Simulation summary

Ag$_2$PdS$_2$ in Cmc2$_1$, in the unit cell of Na$_2$PdS$_2$ by LDA → calculated energy band gap 0.00 eV
AgAsO$_4$Sr in Cmcm by r2SCAN+D4 → mean electronic dielectric constant ε$_∞$ 3.418, mean long-wavelength refractive index 1.849
AuCoP in P4/nmm by WC → lowest Γ-point phonon frequency excluding acoustic modes (imaginary reported as negative) 45.16 cm⁻¹
O$_4$SSr in I4$_1$/amd by r2SCAN → elastic stiffness constant C$_{33}$ 202.8 GPa, elastic stiffness constant C$_{44}$ 32.87 GPa, Poisson's ratio (Voigt–Reuss–Hill average) 0.371, longitudinal sound velocity v$_l$ (polycrystalline) 5.228 km s⁻¹, polycrystalline transverse sound velocity 2.364 km s⁻¹, Debye temperature Θ$_D$ from the average sound velocity 329.4 K [measured: O4SSr (celestite, Pnma): Poisson's ratio 0.38, longitudinal speed of sound 5.28 km/s (isotropic polycrystal average), transverse speed of sound 2.33 km/s]
Al$_2$HfMg in P4/mmm by HSE06 → Debye temperature Θ$_D$ from the average sound velocity 440.9 K
Li$_3$O$_4$Re in I$\bar{4}$2m by r2SCAN → formation energy from the elements -1.89 eV/atom
CdPb$_3$S$_3$Te in Pmmm by MN12-SX → calculated energy band gap 0.61 eV
Pt3SSe3Te2 in P3m1 by BEEF-vdW → volume 24.1 A^3/atom
TiPdCoGa in F-43m by MACE-MPA-0 (machine-learned potential) → lowest Γ-point phonon frequency excluding acoustic modes (imaginary reported as negative) 134.8 cm⁻¹
Sc2O3 in R-3c by r2SCAN+D3(BJ)-ATM → formation energy from the elements -3.87 eV/atom [measured: Sc2O3 (Ia-3): formation enthalpy -1910.6 kJ/mol, or -3.9604 eV/atom]
Cd$_2$HgSeTe$_2$ in C2 by DD-PBE0 → calculated energy band gap 0.83 eV
Pd4GeSi in P4/mmm by PBEsol (remark: without LO-TO splitting) → top zone-centre optical mode 367 cm⁻¹